Simulation summary

Within HSE, a thin film exposing the (10-10) face of Nb2IrAl3 (about 9 Å thick (on the ordered crystal's own axes)) is found to have a calculated band gap of 0.00 eV.
A (100)-oriented surface of tetragonal LaNbPO in #129 (6.0 Å film) was studied in HISS, where its calculated band gap equals 0.00 eV.